We ran DFT-HSE06 on Ba3NiRu2O9(10-10) surface (P63/mmc) (terminated by a half-occupied layer of Ba2Ni2, with O beneath, from the bulk band edges) and found that its electron affinity is 2.46 eV.

When O on F's site in NaAgZnF4 (Imma) (site 8h at 0 0.05 0.24) is calculated with DFT-HSE06 (remark: further charges may be stable), the transition level above valence band (0/-1) is 1.78 eV and the transition level below conduction band (0/-1) is 2.00 eV.

We ran DFT-r2SCAN on YCrO4(100) surface (I41/amd) (O-terminated, with YCrO2 beneath) and found that its outer atoms move out from slab middle (O) is -0.04 Å.

When the (0001) surface of Li2CeP2 (P-3m1) (ending in Li over P) is calculated with DFT-r2SCAN, the outer atoms move out from slab middle (Li) is -0.11 Å.

When N on S's site in CaLaGa3S7 (P21) (site 2a at 0.3 0.62 0.73) is calculated with DFT-HSE06 (remark: further charges may be stable), the transition level above valence band (+1/0) is 0.33 eV, the transition level below conduction band (+1/0) is 3.00 eV, the transition level above valence band (0/-1) is 0.44 eV and the transition level below conduction band (0/-1) is 2.89 eV.

We ran DFT-HSE06 on the (010) surface of Ba4Sb2SiSe11 (Cmc21) (ending in Se over Se, from the bulk band edges) and found that its electron affinity is 3.48 eV.

When the Ta self-interstitial in LuTaO4 (I41/a) is calculated with r²SCAN with HSE06 band edges (remark: further charges may be stable; From another starting structure this defect rearranged the whole cell, so a lower form exists, its energies are upper limits, and its levels may be wrong), the zero phonon line (hole capture at charge +3) is 3.43 eV, the relaxation energy (hole capture at charge +3) is 1.28 eV, the emission peak if radiative (hole capture at charge +3) is 2.14 eV and the emission width at 300 K (hole capture at charge +3) is 0.77 eV.

When LaPt(010) surface (Cmcm) (La-terminated, with Pt beneath) is calculated with DFT-r2SCAN, the tensile surface stress averaged over directions is 1.8 N/m.